First-principles data

* sodium praseodymium iron hydride NaPrFeH6 (space group P3m1): r2SCAN shifted to the HSE06 gap n(0) 2.23, high-frequency dielectric constant 4.98, real part of the complex refractive index at 589 nm 2.33, optical anisotropy Δn in the long-wavelength limit 0.126, birefringence Δn at 589 nm 0.146, Abbe number 16
* francium thallium chloride FrTlCl2 (space group R-3m): r2SCAN+rVV10 volume 37.6 Å³/atom
* Ca2Mg3Ir2Ga (space group Cm): DFT-r2SCAN incompressibility 56 GPa
* defect chalcopyrite HgIn2Te4 (space group I-4): r2SCAN+rVV10 conduction-band density-of-states effective mass 0.11 m_0, NC (300 K) 8.9e+17 cm⁻³, energy separation to the next conduction band 0.69 eV, effective mass (holes) 0.46 m_0, m*_DOS,h 1.0 m_0, effective density of states for holes at T = 300 K 2.6e+19 cm⁻³
* zirconium gold indium nitride Zr4AuInN2 (space group P-6m2): DFT-r2SCAN density of states at the Fermi energy 0.41 per eV per atom
* C14H13CuN2O6P (space group P-1): r2SCAN+rVV10 net magnetization 0.00 μB per atom
* cesium lithium titanium oxide Cs3LiTi7O16 (space group P1): DFT-r2SCAN volume 14.3 Å³/atom
* Zr-V-Zn compound Zr4VZn3 (space group P4/mmm): DFT-r2SCAN average Bader charge of Zr 1.02 e, average Bader charge of V -0.68 e, average Bader charge of Zn -1.13 e
* Hf-Cr-Al compound HfCrAl6 (space group P4/mmm): r2SCAN + spin-orbit coupling MAE per unit volume -0.56 MJ/m³, magnetocrystalline energy -0.45 meV per magnetic atom, spin-only saturation magnetization μ₀M_s 0.29 T
* CsHg2F8 (space group Immm): DFT-r2SCAN average Bader volume of Cs 36.5 Å^3, average Bader volume of Hg 16.0 Å^3, average Bader volume of F 15.5 Å^3
* LaFe2P2 (space group I4/mmm): DFT-r2SCAN ħω_p 2.03 eV, Fermi-surface rms average of vF 2.46 ×10⁵ m/s, ρ0 × λ 31.5 ×10⁻¹⁶ Ω m², ωp,min 1.98 eV, ħω_p (max) 2.13 eV, resistivity–mean free path product along the best axis 31.4 ×10⁻¹⁶ Ω m²
* tantalum nickel boride TaNi2B4 (space group Immm): DFT-r2SCAN elastic tensor component C44 96.5 GPa, elastic tensor component C55 93.3 GPa, elastic tensor component C66 169 GPa